DFT results

| Compound | Space group | Functional | Bare intraband plasma frequency ħω_p [eV] | Lowest unscreened intraband plasma energy over electric-field directions [eV] | Percentage of solar radiation absorbed by an opaque slab [%] | Daylight transmittance of a 10 nm film [%] | avg. Im ε_inter for λ from 800 to 2500 nm |
|---|---|---|---|---|---|---|---|
| Ba2IrN2 | I4/mmm | r2SCAN | 2.08 | 2.01 | 74 | 71 | 3.0 |